solid C4N4S4Si (SMILES S=C=N[Si](N=C=S)(N=C=S)N=C=S), molecular crystal, space group I41/a, 8 formula units per primitive cell by rev-vdW-DF2 → mean Si-N bond length 1.688 Å, minimum intermolecular S–C distance 3.43 Å, minimum intermolecular S–Si distance 3.89 Å, intermolecular d_min(S···S) 3.62 Å